We ran r2SCAN+rVV10 on an O atom (bonded to 2 H, and to Zr of the surface; donating an H bond to O) of intact adsorbed H2O on bare, unpassivated (1̄11) surface of the monoclinic polymorph of ZrO₂ (θ = 0.75 nm⁻²) (remark: at best metastable, as a reacted form is lower) and found that its shortest bond length O-H is 0.96 Å, its longest bond length O-H is 1.04 Å, its bond length O-Zr (to the surface) is 2.26 Å, its hydrogen-bond length from H to its acceptor (donated to O) is 1.51 Å and its height above the adsorbate-free surface's top heavy atom is 0.7 Å.

When a surface O atom (bonded to 2 H and 2 La; donating an H bond to O; 0.2 Å above the adsorbate-free surface's top heavy atom) beside reacted B2H6 (rearranged) on hydroxylated hexagonal La2O3(0001), with 10.0 OH per nm² (coverage 0.83 per nm²) is calculated with r2SCAN+rVV10 (remark: one of several forms of this termination; the surface is metastable, as it has a lower form; other products may be lower), the shortest bond length O-H is 0.97 Å, the longest bond length O-H is 1.04 Å, the shortest bond length O-La is 2.63 Å, the longest bond length O-La is 2.89 Å and the hydrogen-bond length from H to its acceptor (donated to O) is 1.47 Å.

We ran r2SCAN+rVV10 on a surface O atom (bonded to 2 H and Ga; donating an H bond to Br; 0.2 Å below the adsorbate-free surface's top heavy atom) beside reacted HBr (split into Br (on Ga) and H (on O)) on OH-terminated β-Ga₂O₃(010) with 5.8 terminal and 5.8 bridging hydroxyls per nm² (θ = 0.73 nm⁻²) (remark: other products may be lower) and found that its shortest bond length O-H is 0.97 Å, its longest bond length O-H is 0.99 Å, its bond length O-Ga is 2.04 Å and its hydrogen-bond length from H to its acceptor (donated to Br) is 2.32 Å.

We ran r2SCAN+rVV10 on a surface O atom (bonded to 2 H and Hf; donating an H bond to Cl; 0.2 Å above the adsorbate-free surface's top heavy atom) beside reacted HCl (split into Cl (on Hf) and H (on O)) on (1̄11)-oriented monoclinic HfO₂ with a hydroxylated surface holding 2.3 terminal OH, 2.3 bridged OH and 2.3 H₂O per square nanometre (θ = 0.76 nm⁻²) (remark: other products may be lower) and found that its shortest bond length O-H is 0.97 Å, its longest bond length O-H is 0.98 Å, its bond length O-Hf is 2.28 Å and its hydrogen-bond length from H to its acceptor (donated to Cl) is 2.15 Å.